DFT results

We ran r2SCAN on CHfN3Zr3 (Amm2, orthorhombic) (uniaxial strain ∥ [001]: -1.2%) and found that its volume is 12 Å³ per atom.
We ran MACE-MPA-0+D3(BJ) (machine-learned potential) on ordered Hg0.5Zn0.5O (P3m1, trigonal) and found that its formation energy is -0.9 eV per atom.
We ran PBE on CuS2Zn (P-4m2, tetragonal) (under biaxial strain of +1% in the (110) plane) and found that its density of states within about 0.2 eV of the Fermi level is 0.666 states/eV per atom, its mean Fermi velocity is 3.219 10⁵ m/s, its energy relative to the unstrained cell is 0.627 meV/atom and its mean in-plane stress, positive in tension is 0.645 GPa.
We ran PBEsol on In3O6Sc (Cm, monoclinic) and found that its formation energy is -2.1 eV per atom.
In experiments on Ni3S4 (Fd-3m), the density is 4.7 g/cm³ and a = 9.48 Å. When Ni3S4 (Fd-3m) is calculated with r2SCAN, the density is 4.886 g/cm³, the mean distance to the nearest neighbour is 2.197 Å, the lattice constant a is 9.388 Å and the mean distance from the Ni site to its first shell of neighbours is 2.246 Å.
We ran PBEsol on Ca3SeTe2 (P-6m2, hexagonal) and found that its mean electron effective mass is 0.46 electron masses.
We ran SevenNet-0 (machine-learned potential) on HfZr4S10 (I4/m) and found that its formation energy is -1.4 eV per atom.
We ran WC on Be2Ge2Pb (P4/nmm, tetragonal) (remark: doubtful: it includes the strain energy of another functional's geometry) and found that its formation energy is 0.3 eV per atom.
In experiments on unstrained MnO2 (pyrolusite, P42/mnm), c = 2.87 Å (variable between samples). In experiments on unstrained MnO2 (pyrolusite, rutile type, P42/mnm), the density is 5.234 g/cm³ (298 K, X-ray density). We ran PBEsol on beta-MnO2 (under biaxial strain of -1.5% in the (100) plane) and found that its lattice constant c is 2.804 Å, its density is 5.317 g/cm³, its mean distance to the nearest neighbour is 1.867 Å, its shortest distance from Mn to its first shell of neighbours is 1.867 Å, its longest distance from Mn to its first shell of neighbours is 1.885 Å and its strain normal to the (100) plane is 2.099 %.
We ran PET-OMAD-S (machine-learned potential) on cubic SZn (uniaxial strain ∥ [001]: +1.6%) and found that its energy relative to the unstrained cell is 0.915 meV/atom and its uniaxial stress, positive in tension is 0.948 GPa.
When ordered Pt2Si0.5Ge2.5 (Imm2, orthorhombic) is calculated with LAK, the density of states within about 0.2 eV of the Fermi level is 0.417 states/eV per atom.
We ran AM05 on CuZn4 (C2/m, monoclinic) (uniaxial strain ∥ [100]: +2%) and found that its density of states within about 0.2 eV of the Fermi level is 0.179 states/eV per atom.
We ran RPBE on AlGa2InN3P (Pm, monoclinic) (-3% equibiaxial strain in (001), other strain components zero) and found that its energy relative to the unstrained cell is 26.23 meV/atom and its mean in-plane stress, positive in tension is -9.804 GPa.
We ran GFN1-xTB (tight binding) on Bi2Se3 (Pnma, orthorhombic) (under biaxial strain of -4.5% in the (010) plane) and found that its energy relative to the unstrained cell is 32.62 meV/atom and its mean in-plane stress, positive in tension is -4.662 GPa.
When CGeSi2 (P3m1, trigonal) is calculated with PBE+D3 (remark: doubtful: it includes the strain energy of another functional's geometry), the formation energy is 0.4 eV per atom.
We ran PBE on CdCl6Ge2 (P-3m1, trigonal) and found that its mean electron effective mass is 0.49 electron masses.